intermetallic MnFe2Sn3 (Cmmm, No. 65)
functional: r²SCAN
calculated E_gap: 0.00 eV